First-principles data

r²SCAN predicts that an O atom (bonded to 1 In, 1 Ga and 2 Zn; 3.91 Å from the defect) at an O vacancy holding one H (charge -1; as H on metal; the missing O was bonded to 2 In and 1 Ga; nearest metals In at 1.9 Å, Ga at 1.9 Å, In at 2.1 Å, Zn at 3.9 Å and Zn at 3.9 Å) in amorphous InGaZnO4 of low density (5.53 g/cm³) (remark: not checked against measurements; a learned potential made the glass; metals trap two of the electrons, and in HSE06 such forms are almost never as stable as charge +1; without the cell's charged background, about 0.2 eV higher per unit of positive charge; with the core hole its sign may differ) has an initial-state O 1s binding-energy shift (relative to its element's mean in the defect-free film) of 0.52 eV and an initial-state O 1s binding-energy shift (relative to the same atom without the defect) of 0.00 eV.

r²SCAN gives an O atom (bonded to 3 Ga; 2.60 Å from the defect) at an O vacancy (charge +2; the missing O was bonded to 3 Ga; nearest metals Ga at 1.8 Å, Ga at 2.2 Å, Ga at 2.4 Å, Ga at 2.4 Å and Ga at 3.2 Å) in amorphous Ga2O3 (a-Ga2O3) (remark: not checked against measurements; a learned potential made the glass; includes a lasting rearrangement of the glass; without the cell's charged background, about 0.2 eV higher per unit of positive charge; with the core hole its sign may differ) an initial-state O 1s binding-energy shift (relative to its element's mean in the defect-free film) of 0.50 eV and an initial-state O 1s binding-energy shift (relative to the same atom without the defect) of 0.49 eV.

r²SCAN gives an O atom (bonded to 2 In and 2 Zn; 2.77 Å from the defect) at an O vacancy (charge 0; the missing O was bonded to 2 In and 1 Ga; nearest metals Ga at 1.4 Å, In at 1.8 Å, In at 2.3 Å, Zn at 2.7 Å and Zn at 3.4 Å) in amorphous InGaZnO_x (In/Ga/Zn molar ratio 4/2/3) (remark: not checked against measurements; a learned potential made the glass; with the core hole its sign may differ) an initial-state O 1s binding-energy shift (relative to its element's mean in the defect-free film) of -0.06 eV and an initial-state O 1s binding-energy shift (relative to the same atom without the defect) of -0.01 eV.

r²SCAN gives an O atom (bonded to 2 In and 1 Zn; 2.69 Å from the defect) at interstitial H (charge -1; as H on metal; nearest metals Zn at 1.7 Å, Zn at 1.8 Å, In at 2.2 Å, Zn at 3.3 Å and Zn at 3.3 Å) in amorphous In-Zn oxide (In:Zn = 1:1) (remark: not checked against measurements; a learned potential made the glass; usually not the lowest form at this charge; includes a lasting rearrangement of the glass; without the cell's charged background, about 0.2 eV higher per unit of positive charge; with the core hole its sign may differ) an initial-state O 1s binding-energy shift (relative to its element's mean in the defect-free film) of -0.08 eV and an initial-state O 1s binding-energy shift (relative to the same atom without the defect) of 0.15 eV.